Crystal, Case, Functional, Remark, Result
bare Ru(0001) surface, "band of the symmetric C-H stretch of CH3 bonded to N (4 modes per cell) at the reacting site after the step Hf(NMe2)4 → Hf(NMe2)3* + NMe2*, cell area 1.0 nm²", r2SCAN+rVV10, such values missed their lab check in r2SCAN+rVV10; the product may have lower forms, intensity-weighted average harmonic wavenumber 2910 cm-1; anharmonic wavenumber ν̃_anh (Morse approximation) 2771 cm-1; harmonic wavenumber with deuterium substituted for hydrogen 2090 cm-1
transition state of the gas-phase reaction RuCp2 + SiH(OSiH3)3 → RuHCp + Si(OSiH3)3(cyclo[CHCHCHCHCH]), "singlet path, step 2 of 2; second reactant: a molecular model of a hydride; surface modeled: silica", ωB97X-D3(BJ), -, r(Si–C) for the bond made in the reaction 1.99 Å; MBO(Si–C) for the bond formed during the reaction 0.80